DFT results

DFT (PBEsol) run on Ti_1 on Cu(111) (remark: the same calculation in r2SCAN+rVV10 missed its lab check on metal adatoms) finished: adsorption energy referenced to the isolated gas-phase atom (negative if bound) = -3.847 eV